DFT results

With ωB97M-V//r²SCAN+rVV10, we obtain for a full inhibitor layer of CF3C2H4SH (bound by CF3C2H4SH + OH* → C3H4SF3* + H2O) on amorphous HfO₂ surface bearing 6.7 OH groups per nm² (1.19 nm² cell, 3.3 molecules per nm²) (remark: r2SCAN+rVV10 missed its lab check on layers' densities and losses; one patch of a glass that a learned potential made) a mean reaction energy per molecule of -0.18 eV.

With r²SCAN+rVV10, we obtain for a full inhibitor layer of 1-hexene (bound by BuCHCH2 → C6H11* + ½ H2) on bare TiN(100) surface (1.78 nm² cell, 3.4 molecules per nm²) (remark: this method missed its lab check on layers' densities and losses; its electronic state is in doubt; the full layer is unfavourable at 200 °C and 100 Pa; this layer may not form) a mean reaction energy per molecule of -0.63 eV.